crystal  space group  system  theory  remark  defect formation enthalpy ΔHf [eV]
intermetallic Ca₃MgPd₈  Cm, monoclinic  neutral Pd-site vacancy (site 4 of 4), 36-atom cell, μi = μi(pure element)  hybrid DFT (HSE06)  doubtful: it includes the strain energy of another functional's geometry  1.6
Nb₂Ge (niobium germanide)  I4/mcm, tetragonal  neutral Ge-site vacancy, Nb-rich environment, 24 atoms per supercell  MS-B86bl  doubtful: it includes the strain energy of another functional's geometry  1.7
Pd14InSb  P4/mmm  neutral Pd vacancy (site 4 of 5), 32-atom cell, from the pure elements  BEEF-vdW  doubtful: it includes the strain energy of another functional's geometry  1.2
intermetallic In₉Sn₂Bi  P4/mmm, tetragonal  neutral Bi-on-Sn antisite, 24-atom cell, μi = μi(pure element)  PET-MAD-S 1.6 (machine-learned potential)  -  -0.1